DFT results

rock-salt GaN co-doped with 12.5 at.% Li and 12.5 at.% Nb (cation basis), stress-free, Ga36Li6Nb6N48 SQS supercell, one configuration
functional: LDA
remark: the same calculation in r2SCAN+rVV10 missed its lab check
energy relative to the wurtzite phase: 361.1 meV per formula unit

gas-phase reaction RhCp(cod) + H2 → RhH(cod) + CpH, cod: 1,5-cyclooctadiene
functional: ωB97M-V//PBE0-D3(BJ)
remark: not checked against measurements
reaction enthalpy at 298 K: 205.9 kJ/mol
Gibbs energy of reaction at 298 K and 1 bar: 187 kJ/mol
Gibbs energy of reaction at 500 K and 1 bar: 173 kJ/mol
Gibbs energy of reaction at 700 K and 1 bar: 161 kJ/mol

V_O near the a-HfO2/a-Al2O3 interface, d = 1.7 Å from interface 2 into a-HfO2, first shell 1 Al / 2 Hf
functional: TASK
remark: one site in one model; includes a wider rearrangement of the stack; the carrier is trapped on other atoms nearby; not converged with the cell's size; the same calculation in HSE06 missed its lab check
effective correlation energy U (charge 0): -0.41 eV

electron-impact cracking of SiCl(OH) gas to SiCl⁺ + OH + 2e⁻
functional: r²SCAN-D4//ωB97X-D3(BJ)
remark: not checked against measurements
thermochemical threshold energy at 0 K: 12.63 eV

180° domain wall on the (11-20) plane in wurtzite Al0.833Sc0.083Y0.083N, armchair 180° wall, one random site decoration, 240 sites
functional: r²SCAN+rVV10
remark: not checked against measurements
wall energy: 251 mJ/m²
mean barrier for the wall to move one step, held flat: 236 mJ/m²

bare Ru(0001) surface versus an amorphous Si3N4 surface with 4.3 NH2 per nm² and 4.3 NH per nm², initial uptake of bis(ethylcyclopentadienyl)ruthenium after the inhibitor diethyl sulfide (100 Pa; a full layer wherever it stays), gas-phase precursor at a pressure of 10 Pa
functional: transition-state theory on optB88-vdW//r²SCAN+rVV10 (no better than guessing on published processes)
remark: r2SCAN+rVV10 missed its lab check on sticking probabilities; first steps on ideal surfaces, not a film's selectivity; one patch of a glass that a learned potential made; the slab has a lower form; this approach missed its lab check on selectivity; uptake on Ru(0001) is rough; uptake on Si3N4 is rough
log10 of the uptake rate on Ru(0001) over that on Si3N4 (150 °C): 12.0
log10 of the uptake rate on Ru(0001) over that on Si3N4 (250 °C): 9.6
log10 of the uptake rate on Ru(0001) over that on Si3N4 (350 °C): 8.1

anatase TiO2 [I41/amd], Y on Ti's site, in its lowest form at each charge
functional: HSE
remark: not checked against measurements
lowest principal value of the elastic dipole (positive if it expands the crystal) (charge -1, Fermi level at the valence band top): 18.1 eV
middle principal value of the elastic dipole (positive if it expands the crystal) (charge -1, Fermi level at the valence band top): 21.5 eV
highest principal value of the elastic dipole (positive if it expands the crystal) (charge -1, Fermi level at the valence band top): 21.5 eV

Al(dmap)(CH3)2 adsorbed on Al-terminated θ-CuAl2(001), dmap: 1-dimethylamino-2-propoxide
functional: optB88-vdW//rev-vdW-DF2
remark: the same calculation in rev-vdW-DF2 missed its lab check on binding energies
harmonic free energy of adsorption at 10 Pa (200 °C): -0.30 eV
harmonic free energy of adsorption at 10 Pa (300 °C): -0.01 eV
harmonic free energy of adsorption at 10 Pa (400 °C): 0.28 eV

δ-ZnCl2(100), reaction Zn* + NMe3(g) → Zn(NMe3)* at a top Zn atom (originally bonded to 4 Cl), 1.82 nm² cell
functional: r²SCAN+rVV10
remark: not checked against measurements
reaction energy of the ligand's uptake: -0.93 eV

3C-SiC crystal (F-43m) with 3.0×10²¹ boron atoms per cubic centimeter incorporated on 6.25% of its silicon sites, periodic neutral impurities, r2SCAN lattice of the undoped host, spin-orbit coupling neglected
functional: HSE06 on r²SCAN geometries
remark: not checked against measurements
number of free holes per dopant: 1
theoretical band gap of the undoped host: 2.223 eV

amorphous HfO2 with 6.7 F/nm², reaction Hf(acac)* + F* + Hacac(g) → Hf(acac)2* + HF(g) at a top Hf atom (originally bonded to 5 F and 1 O), 1.19 nm^2 surface supercell
functional: r²SCAN+rVV10
remark: not checked against measurements; a state may be metastable; crowded by its periodic images; one patch of a glass that a learned potential made; the surface is metastable, as it has a lower form
reaction energy of the ligand's uptake: -0.12 eV

clean (111) surface of iridium, C atom (bonded to 3 H and O) of intact adsorbed SiMe3(OMe), 0.98 nm⁻² coverage
functional: RPBE ΔSCF on r²SCAN+rVV10 geometries
remark: not checked against measurements
core-level C 1s binding-energy shift (relative to C bonded to 3 H and O in gaseous SiMe3(OMe), after adding the adsorbate-free surface's work function): -1.09 eV

H-terminated Si(001)-(2×1) under +3.0% in-plane strain, neutral C atom on Si's site, periodic surface cell, 2.51 nm²
functional: RPBE//r²SCAN+rVV10
remark: r2SCAN+rVV10 missed its lab check
segregation energy from the ninth atomic layer to the top atomic layer (negative if favourable): -1.11 eV
segregation energy from the ninth atomic layer to the second atomic layer (negative if favourable): -0.43 eV
segregation energy from the ninth atomic layer to the third atomic layer (between the dimer rows) (negative if favourable): 0.49 eV
segregation energy from the ninth atomic layer to the third atomic layer (under a dimer row) (negative if favourable): -0.62 eV
segregation energy from the ninth atomic layer to the fourth atomic layer (between the dimer rows) (negative if favourable): 0.29 eV
segregation energy from the ninth atomic layer to the fourth atomic layer (under a dimer row) (negative if favourable): -0.43 eV

surface reaction Mo(NH2)Br2(ads) → Mo(HBr)(NH)Br(ads) on Mo/N-terminated β-Mo2N(001)
functional: harmonic transition-state theory on RPBE//rev-vdW-DF2
remark: the program warned about an electronic state; only an estimate, as no saddle converged
log10 of the backward rate constant in s⁻¹ (300 °C): 7.6

gas-phase abstraction Ir(EtCp)(cod) + OH → Ir(cyclo[CH2CH2CHCHCH2CHCHCH])(EtCp) + H2O, cod: 1,5-cyclooctadiene
functional: PW6B95-D3(BJ)//ωB97X-D3(BJ)
remark: the same calculation in ωB97M-V missed its lab check on transition metals' reaction enthalpies
reaction enthalpy at 298 K: -111.6 kJ/mol

3-atom Au cluster on clean W2N(001) in the tetragonal β-Mo2N structure type, lowest-energy structure found, unreacted with the surface
functional: GGA-PBEsol
remark: the same calculation in r2SCAN+rVV10 missed its lab check; the surface is metastable, as it has a lower form; the flat form isn't level
binding energy per atom against isolated adatoms (positive if bound): -0.19 eV
energy to detach one atom as an isolated adatom: 0.69 eV
energy per atom relative to the bulk metal: -0.27 eV
binding energy per atom against free atoms (positive if bound): 4.00 eV